At the OFR2 level, Cd5STe2Se2 in C2/m (remark: doubtful: it includes the strain energy of another functional's geometry) shows an energy of mixing from Cd5SSe4 and Cd5STe4 in the I4/m structure of 13.35 meV/atom.